First-principles data

With HSE06+D3, we obtain for hexagonal Mg4CdTe5 (#194) an E_f of -0.90 eV per atom.
Calculations on tetragonal LuSiO3 (#92) with derived from HSE06, and from the study of self-trapping (r2SCAN, with the carrier's self-interaction removed), with any spin-orbit correction yield a calculated electron polaron level relative to the valence band maximum, with any spin-orbit correction to Eg of 3.19 eV.
Calculations on tetragonal RbSc3Ru2Sn (#139) with DFT-r2SCAN yield a calculated bandgap energy of 0.00 eV.
Calculations on Y2Th2UO10 (R-3m) with DFT-HSE06 yield a calculated minimum direct band gap of 3.12 eV.
With DFT-r2SCAN, we obtain for monoclinic Ru2Ir2Si3P (#14) a density of 10.71 g/cm3, a ΔE vs. competing phases of -2 meV/atom, a cohesion energy of 6.23 eV per atom and an electronic density of states at the Fermi level N(EF) of 0.21 per eV per atom.
With DFT-r2SCAN, we obtain for the (010) surface of Pt3Ga2GeSi3 (Imm2) a γ_surf of 1.05 J/m².
With r2SCAN+rVV10, we obtain for orthorhombic BaRhCu (#74) an E_f of -0.13 eV per atom.
With r2SCANh, we obtain for Bi3Ge5O12(BO3)(TeO3) (P1) a calculated bandgap energy of 4.78 eV.